formula  space group  system  theory  result
WMo3N4  P3m1  +0.8% biaxial strain in the (0001) plane  DFT-LDA  volume 9.8 Å³ per atom
AgNi  P4/mmm  +2.4% uniaxial strain along [001]  DFT-LDA  magnetic moment 0.10 μB per atom